Within r2SCAN+rVV10, a surface O atom (bonded to 2 Hf, and to B of the adsorbate; level with the adsorbate-free surface's top heavy atom) beside intact adsorbed BCl3 on bare monoclinic HfO2(001) (coverage 0.95 per nm²) (remark: the surface is metastable, as it has a lower form; at best metastable, as a reacted form is lower; a bond of the surface opens) is found to have an O-Hf bond length (min) of 2.15 Å, a longest O–Hf bond of 2.22 Å and a bond length between surface O and adsorbate B of 1.38 Å.
Within rev-vdW-DF2 on r2SCAN+rVV10 geometries, the reaction Zn-O + H2 → Zn-H + H-O of one molecule with one Zn-O bond in vitreous Zn2SiO4 (d(Zn–O) = 2.01 Å, bond selected for a low-lying product, attacked Zn 5-fold coordinated by O, leaving O bonded to 1 Si and 2 Zn, angles 95°, 140° to the bond) (remark: the same calculation in r2SCAN+rVV10 missed its lab check on reaction energies; a learned potential made the glass; other bonds change too; the search is unsure in glasses with a metal; reducing the cations instead may be far more favourable) is found to have a ΔE_rxn (vs. free molecule + empty glass, negative = favourable) of -0.64 eV.
Iron replacing tantalum (FeTa) in Ta2C (ditantalum carbide) (#164) (chemical potentials bounded by the elemental phases or spontaneous vacancy formation, competing compounds not considered) was studied in optB86b-vdW on r2SCAN geometries (remark: not checked against measurements), where its dissolution energy of Fe from bulk Fe (Ta-rich) equals 2.23 eV and its dissolution energy of Fe from bulk Fe (C-rich) equals 1.23 eV.
the reaction SiH4* + Br* → SiH3* + HBr* on Si-terminated Mo3Si(110) precovered with 7.4 Br per nm² (A = 1.35 nm²) was studied in rev-vdW-DF2 (remark: this method missed its lab check on clean surfaces' barriers; the barrier may be too high, as the path starts above the reactants' lowest state; the layer rearranges into a higher form than its reference, and a lower one may exist; only an estimate, as no saddle converged; it binds differently on the clean surface), where its change in apparent activation energy relative to the clean surface, both measured from the gas phase equals 4.12 eV.
Within HSE06 at r2SCAN's lattice, Fe on Ga's site next to P on N's site in wurtzite GaN (P63mc) (charge -1, Cs symmetry, local vibrational mode: the 2nd highest of 3, in a phonon gap) (remark: its lab check passed, but had no case like this) is found to have a harmonic wavenumber of 468 cm^-1.
the reaction AlH2(CH3)* → AlH2* + CH3* on Al/Cu-terminated θ-CuAl2(101) was studied in rev-vdW-DF2 (remark: this method puts whole depositions too far uphill), where its reaction energy for separately adsorbed reactants and products equals 0.26 eV.
the loss of one O atom from adsorbed MoO2Cl2 to the Mo(110) surface, leaving MoOCl2* and O*, at a CO precoverage of 7.1 per nm² (A = 1.12 nm²) was studied in RPBE//rev-vdW-DF2 (remark: it may split as it lands; the top lies below the separated reactants or products), where its activation barrier relative to the adsorbed reactant equals -0.02 eV.
the aqueous equilibrium [Hg(C2O4)(H2O)3] + C2O4²⁻ ⇌ [Hg(C2O4)2(H2O)2]²⁻ + H2O (ligand, in any protonation state: oxalate) was studied in PBE0-D3(BJ)/SMD//B3LYP-D4 with no outer waters (remark: the same calculation in ωB97M-V/SMD missed its lab check; the method's mean absolute error on like measurements is 10.0 log units), where its base-10 logarithm of the binding constant K at 25 °C equals 9.3.
Calcium replacing zinc (CaZn) in wurtzite zinc monoxide was studied in DD-RSH-CAM (remark: a charge may not be stable; a further charge may be stable), where its only stable charge state equals 0.00 e.
Within rev-vdW-DF2, the loss of one N atom from adsorbed N2O to the Ru(0001) surface, leaving NO* and N*, at a PF3 precoverage of 2.9 per nm² (A = 1.02 nm²) (remark: not checked against measurements) is found to have a reaction energy for separately adsorbed reactants and products of -2.13 eV.
nitrogen on the oxygen site near the interface of a-Al2O3 on a-InGa3Zn2O8 (5.2 Å into the amorphous Al2O3 from interface 1, at a site bonded to 4 Al, Fermi level at the VBM of amorphous InGa3Zn2O8, against N2 molecules and O2 molecules) was studied in HISS (remark: one site in one model; includes a wider rearrangement of the stack; not checked against measurements), where its ΔE_f, charge state +3 equals -1.79 eV and its ΔE_f, charge state +2 equals 0.73 eV.
Cl-covered Ir(100) at a coverage of 3.4 Cl atoms/nm², starting from the clean surface (cell area 1.18 nm²) was studied in r2SCAN+rVV10, where its avg. Bader partial charge, added Cl on 2 Ir equals -0.38 e and its mean Cl-Ir bond length for added chlorine bonded to 2 Ir equals 2.382 Å.
Within PBEsol ΔSCF on r2SCAN+rVV10 geometries, a C atom (bonded to H and 2 C, and to 2 Ta of the surface) of intact adsorbed hexafluoroacetylacetone (enol) on clean Ta(110) (adsorbed at a surface density of 0.81 × 10¹⁴ per cm²) (remark: not checked against measurements) is found to have a core-level C 1s binding-energy shift (relative to C bonded to H and 2 C in gaseous Hhfac, after adding the adsorbate-free surface's work function) of -2.33 eV.
Within PBE0-D3(BJ)//ωB97X-D3(BJ), the gas-phase abstraction Rh(CH3NC(CH3)NCH3)(CO)2 + NH2 → Rh(CH3NC(CH3)NCH2)(CO)2 + NH3 (Me-amd: N,N'-dimethylacetamidinate) (remark: the same calculation in ωB97M-V missed its lab check on transition metals' reaction enthalpies) is found to have a H(products) − H(reactants) at 298 K of -91.3 kJ mol⁻¹.
S_i diffusion in wurtzite beryllium monoxide (path: the lowest for long-range travel along one line, charge +2) was studied in DFT-r2SCAN (remark: a rival form or path lies close; not checked against measurements), where its pressure derivative of the migration barrier, dE_m/dP equals 1.7 Å³, its slope of migration energy vs. tensile biaxial strain in the (001) plane equals -95 meV/%, its lowest (signed) strain coefficient of the migration energy among orientations, under uniaxial tension along [100] equals -49 meV/% and its maximum strain derivative of the migration barrier over orientations, uniaxial stress along [100] (tensile strain positive) equals -19 meV/%.
One impact of a neutral 50 eV Ar atom on silanol-bearing (4.9 single SiOH per nm²) α-cristobalite SiO2(101) given 2.5 HF per nm² (incident at 90° to the surface plane, undeflected path 1.30 Å from O and 0.26 Å from Si, respectively 1.1 and 2.1 Å beneath the highest host atom, depth positive below that atom, target temperature 0 K) was studied in r2SCAN molecular dynamics (remark: one trajectory, not a mean), where its distance between the projectile and the closest atom at time 26.2 fs equals 1.67 Å, its distance between the projectile and the closest atom at time 32.1 fs equals 1.42 Å, its distance between the projectile and the closest atom at time 50.3 fs equals 2.25 Å, its distance between the projectile and the closest atom at time 128.3 fs equals 3.03 Å, its distance between the projectile and the closest atom at time 208.8 fs equals 3.15 Å and its distance between the projectile and the closest atom at time 262.2 fs equals 3.49 Å.
Within rev-vdW-DF2, the reaction dmbd* → CH3C(CH)C(CH2)CH3* + H* on Al/Ru-terminated RuAl(110) (dmbd: 2,3-dimethylbutadiene) (remark: not checked against measurements) is found to have a reaction energy for separately adsorbed reactants and products of -0.06 eV.
Within HSE06 ΔSCF, an O atom (bonded to 1 H at 0.98 Å, 1 Ga at 1.92 Å and 2 In at 2.23 to 2.47 Å; bonded to the added H; 5.8 Å into the amorphous InGaZnO4 from the interface) at C on O's site with added H (charge +7; 4.6 Å into the amorphous InGaZnO4 from the interface) in a stack of amorphous InGaZnO4 capped with amorphous Al2O3 (remark: atoms' shifts narrowly missed their lab check; one small model of the interface; includes a wider rearrangement of the stack; an unsure alignment; atoms move off their sites) is found to have a ΔBE (O 1s, same atom, with defect minus without) of 2.87 eV.
Within DFT-r2SCAN, a germanium–lithium defect pair (GeAl–LiAl) in wurtzite aluminium nitride (#186) (charge -1, atom: N with 1 Ge at 1.82 Å, 2 Al at 1.85 Å and 1 Li at 2.06 Å, 1.8 Å from the defect) is found to have a ground-state Bader charge of N of -2.06 e and a Bader charge difference Δq of N (defective minus pristine crystal) of 0.35 e.
O interstitial near the interface of SiO2 and Si0.75Ge0.25(001) strained to Si (depth 1.7 Å in Si0.75Ge0.25 (interface 1), 3-fold Si coordination for q = +2, 2-fold for q = 0) was studied in HISS (remark: one site in one model; one charge is only metastable; its rebonding leaves an atom further out short of a bond; the same calculation in HSE06 missed its lab check), where its defect transition level (+1/0) above E_V of Si0.75Ge0.25 equals -1.23 eV.
the aqueous cleavage of the As-O bond of As(OH)2-OAs(OH)2 (a cluster model of the native oxide of a III-V compound of As) by OH⁻ (3 additional explicit water molecules, 1 M etchant, associative mechanism) was studied in r2SCAN-D4/SMD//B3LYP-D4 (remark: this method missed its lab check; no saddle was found, so a constrained structure stands in for it; in ωB97M-V/SMD it lies below a neighboring minimum, so is no barrier from that side), where its G_rel(TS2) at 25 °C (As–O bond rupture, isolated reactants = 0) equals 21.3 kJ mol⁻¹.
cyclo[CH2CH2CH2CH2CH]* on Al-terminated Ni2Al3(10-11) was studied in rev-vdW-DF2, where its q_ads (Bader) equals -0.79 e, its change in work function due to adsorption of one adsorbate per 1.21 nm² equals -0.21 eV and its highest harmonic wavenumber of the adsorbate equals 2992 cm^-1.
Within transition-state theory on r2SCAN+rVV10, the reaction F* + H* → HF(g) (recombinative desorption) at two top atoms that face each other across a trough (Si-F and Ge-H) on Si(110) surface with all other surface sites capped by H (surface supercell of 1.25 nm²) (remark: this method missed its lab check on barriers; the products lie above the transition state; the saddle may be that of another motion) is found to have a log10(k/s⁻¹) at 400 °C of -7.6, a log10(k/s⁻¹) at 600 °C of -2.7, a log10(k/s⁻¹) at 800 °C of 0.4 and a log10(k/s⁻¹) at 1000 °C of 2.5.
Pd on Al's site in Al7BN8 (Cm) (an ordered alloy, on the 4b site with 4 N neighbours at a mean 1.90 Å) was studied in DFT-r2SCAN (remark: the spin is unsure), where its Pd local moment for q = +2 (PAW sphere) equals 0.46 μB, its Pd local moment for q = 0 (PAW sphere) equals 0.37 μB and its Pd local moment for q = -2 (PAW sphere) equals 0.46 μB.
Within HSE06 on r2SCAN geometries, Cr on Ga's site at the Ga core of the perfect 60° dislocation in GaAs (F-43m) (Burgers vector 1/2⟨110⟩, line along ⟨110⟩, glide plane (111), core structure: glide set, with a 5/7 ring and a single period, one defect per 16.0 Å of line) (remark: not checked against measurements) is found to have a ground-state charge of the core-segregated defect with E_F at the middle of the band gap of -1 e, an equilibrium charge state q in the bulk for E_F = E_VBM + E_g/2 of -1 e, a Fermi level above the bulk VBM at which the defect in the bulk changes between charge states +1 and 0 of 0.09 eV and a Fermi level above the bulk VBM at which the defect in the bulk changes between charge states 0 and -1 of 0.62 eV.
A Ga atom (bonded to 4 O at 1.82 to 1.88 Å) (the higher in coupling of 2 such) in amorphous Ga-Zn-O with Ga:Zn = 2:1 (pristine structure from quench run 6) was studied in DFT-r2SCAN (remark: such values missed their lab check; a learned potential made the glass), where its quadrupole interaction constant C_Q of the ⁷¹Ga nucleus equals 17.4 MHz and its EFG asymmetry parameter η equals 0.54.
Within HSE06 on r2SCAN geometries, an O atom (bonded to 2 In and 1 Ga; 3.76 Å from the defect) at an O vacancy with one H 2.2 Å away (charge -1; as H on metal; the missing O was bonded to 2 Ga and 1 Zn; the metals nearest to the vacant site are Ga at 1.6 Å, Ga at 1.6 Å, Zn at 2.1 Å, Ga at 3.2 Å and Zn at 3.4 Å) in amorphous InGaZnO4 cooled from the melt at 3 K/ps (remark: such values missed their lab check; a learned potential made the glass; metals trap two of the electrons, and in HSE06 such forms are almost never as stable as charge +1) is found to have an oxygen-17 quadrupolar coupling C_Q of 5.53 MHz.
one Co adatom on monolayer WSe2 stretched biaxially by 1.5% was studied in r2SCAN+rVV10 (remark: this method missed its lab check on metal adatoms; one such structure, met by chance), where its adsorption energy referenced to the free atom, for the incorporated or reconstructed state equals -1.923 eV.
Within DFT-PBEsol, the band of the Si-H stretch of SiH bonded to three Si (3 modes per cell) at the reacting site before the step Si-H* + CoCp2 → Si-C5H5* + CoH(C5H5) on H-saturated Si(100)-2×1 (two H per dimer, one on each Si) (simulation cell of 1.2 nm²) (remark: not checked against measurements; rough, from few k-points) is found to have a sum of the two in-plane components of the infrared intensity per cell of 56 km/mol.
Within RPBE//rev-vdW-DF2, the elementary step Ti(CH3)Cl3* → Ti(CH3)Cl2* + Cl* on the Al termination of Al3Ti(110) at 17.1 nm⁻² H precoverage (A = 1.4 nm²) (remark: the search may have missed a lower arrangement of the layer) is found to have an activation barrier relative to the adsorbed reactant of 0.26 eV.
Within r2SCAN with HSE06 band edges, carbon replacing oxygen (CO) in bixbyite dysprosium sesquioxide (for atomic reservoirs at Δμ(C) = 0 eV and Δμ(O) = 0 eV, zero being the pure element) (remark: the guest's 4f shell is frozen; not checked against measurements) is found to have an E_form at the VBM (q = +3) of 0.77 eV.
An O atom (bonded to 1 In and 3 Zn; 3.06 Å from the defect) at an O vacancy with one H 4.2 Å away (charge -1; as H on metal; the missing O was bonded to 2 In and 2 Zn; the metals nearest to the vacant site are In at 1.6 Å, Zn at 2.0 Å, Zn at 2.5 Å, In at 3.1 Å and Zn at 3.3 Å) in amorphous In-Zn oxide (In:Zn = 1:2) was studied in DFT-r2SCAN (remark: such values missed their lab check; a learned potential made the glass; it may ionize in a larger cell; metals trap two of the electrons, and in HSE06 such forms are almost never as stable as charge +1), where its oxygen-17 quadrupolar coupling C_Q equals -1.72 MHz and its EFG asymmetry parameter η equals 0.52.